DFT results

formula & space group & system & theory & result \\
\hline
WMoSe4 & - & sheet, +3.6% uniaxial strain in its plane, at right angles to a shortest lattice vector & GFN1-xTB (tight binding) & energy relative to the unstrained cell 10.54 meV/atom; uniaxial stress, positive in tension 2.820 N/m \\
ZrWO5 & Pm & -4.5% biaxial strain in the (100) plane, other dimensions held & PET-MAD-S 1.6 (machine-learned potential) & energy relative to the unstrained cell 53.34 meV/atom; mean in-plane stress, positive in tension -14.36 GPa \\
trigonal B$_{2}$AlP$_{2}$As & P3m1 & uniaxial strain ∥ [0001]: +1.2% & PET-MAD-S 1.6 (machine-learned potential) & energy relative to the unstrained cell 1.856 meV/atom; uniaxial stress, positive in tension 3.283 GPa \\
ScTi6Nb & P-6m2 & +4.5% shear strain between [1-100] and [0001] & MACE-MPA-0 (machine-learned potential) & energy relative to the unstrained cell 3.547 meV/atom; shear stress 1.404 GPa \\